Simulation summary

C₆H₂₈As₄N₂O₂₀Zn₄ (P-1) | r²SCAN+rVV10 shifted to the HSE06 gap | refractive index (589 nm, 11° from c) 1.65 | 589 nm refractive index along an indicatrix axis inclined at 34° to b 1.66 | real part of the refractive index at 589 nm with the electric field 18° off the a axis 1.69
KPaTe₂Cl (P2₁/m) | r²SCAN+rVV10 | average electron effective mass 16.00 m₀
C₉H₅Cl₂NO (P2/c) | r²SCAN+rVV10 shifted to the HSE06 gap | long-wavelength limit of the optical refractive index n_∞ 1.92 | ε_inf 3.69 | real refractive index (589 nm) 2.02 | optical anisotropy Δn in the long-wavelength limit 0.359 | Δn at 589 nm 0.429 | Abbe no. 11
Zr3CuS (Cmcm) | r2SCAN | maximum ρλ over the transport axes 26.5 ×10⁻¹⁶ Ω m²
NiAs-type VP (P6₃/mmc) | r2SCAN | V 3d partial density of states at the Fermi level per eV per V atom 0.64 | P 3p partial density of states at the Fermi level per eV per P atom 0.085
Ti₂VSbN (Cmcm) | r2SCAN | per-atom electron population of the occupied Sb(5p) states 3.7 | occupied Sb 5p band center relative to the Fermi level -4.21 eV | per-atom electron population of the occupied N(2p) states 4.2 | occupied N 2p band center relative to the Fermi level -5.72 eV
sodium silver copper chloride (NaAg₂CuCl₅) (Cmc2₁) | r²SCAN+U+rVV10 | V_zz(Na) 0.33 ×10²¹ V/m² | asymmetry parameter of the electric field gradient at Na 0.07 | Na quadrupolar coupling magnitude 0.824 MHz | highest zero-field quadrupole resonance frequency of the Na nuclei 0.412 MHz | V_zz(Cu) -13.3 ×10²¹ V/m² | asymmetry parameter of the electric field gradient at Cu 0.43
BaPdZn2Ga (P4/mmm) | r2SCAN | maximum ρλ over the transport axes 20.9 ×10⁻¹⁶ Ω m² | charge-current spin polarization P_j 2 %